[DFT (r2SCAN)] orthorhombic In5GaAs4Sb2 [Pmm2], neutral As vacancy (VAs) (site 2 of 4), 24-atom supercell: average outward breathing displacement of the defect's nearest neighbours = -0.118 Å, largest atomic shift in the host crystal = 0.877 Å
[DFT (r2SCAN)] orthorhombic FeNi2 [Cmcm], (001) surface plane, 3.5-Å-thick slab: mean nearest-neighbour (NN) spacing = 2.399 Å, separation of the film's two opposite outermost atomic planes = 1.783 Å, min. internuclear distance = 2.383 Å
[DFT (r2SCAN)] tetragonal V5W4 [I4/mmm]: cell length a = 9.182 Å, length of lattice vector c = 3.072 Å
[DFT (PBEsol)] L12 Fe3Ga, substitutional Ir on the Ga site (IrGa), 1/8 substitution: DOS near E_F (about ±0.4 eV) = 0.878 states/eV per atom, spin polarization P close to the Fermi level = -4.46 %, highest spin moment of any atom = 2.265 Bohr magnetons
[DFT (PBEsol)] hexagonal Sr3As2P [P-62m]: atomic volume = 29 Å3/atom
[WC] tetragonal CaCoSi [P4/nmm], substitutional Au on the Co site (AuCo), 1/8 substitution (remark: doubtful: it includes the strain energy of another functional's geometry): substitution energy = 0.7 eV
[r2SCAN+D3(BJ)-ATM] triclinic Na6Ca3Ge3Se2Br16 [P1], dopants on nearby sites: energy change ΔE on forming the pair from isolated defects = -0.980 eV
[SG4] tetragonal Nb3Mo2 [I4/mmm], neutral Nb vacancy (VNb) (14-fold site), 25-atom supercell: DOS near E_F (about ±0.4 eV) = 0.878 states/eV per atom
[MACE-MPA-0 (machine-learned potential)] LaSbO4 [I41/a], (001) surface, 5.8 Å film: specific surface energy = 0.7 J m⁻²
[hybrid DFT (HSE06)] orthorhombic K2FeC4O4 [Fddd], substitutional Re on the Fe site (ReFe), 1/4 substitution (remark: doubtful: it includes the strain energy of another functional's geometry): substitution energy = 0.5 eV
[MS1] triclinic TiNb2V3N6 [P1]: DOS near E_F (about ±0.4 eV) = 0.519 states/eV per atom
[optB88-vdW] tetragonal Zr5Zn [P4/mmm], (110) surface plane, 8.9-Å-thick slab: DOS near E_F (about ±0.2 eV) = 1.489 states/eV per atom
[HSEsol] monoclinic Ge2Si5C [Cm], (010) surface plane, 5.5-Å-thick slab (remark: doubtful: the cells may differ in a second way, such as a distortion that only some of them made, so their differences needn't come from the stated change): theoretical electronic band gap = 0.5 eV
[DFT (r2SCAN)] hexagonal RbBrCl2 [P6_3/mmc], neutral Kr interstitial defect (Kr(i)), 32-atom supercell: largest atomic shift in the host crystal = 2.296 Å
[DFT (r2SCAN)] cubic WN [Pm-3m], (110) surface plane, 12.5-Å-thick slab: vacuum work function = 3.6 eV; vs lab value: WN (phase not stated): work function = 5 eV
[PET-OMat-S (machine-learned potential)] trigonal Au3Cu5Sn8 [P-3m1], neutral Au antisite on the Sn site (AuSn) (site 4 of 4), 48-site supercell, all Δμ = 0 relative to the elemental phases: formation enthalpy = 0.1 eV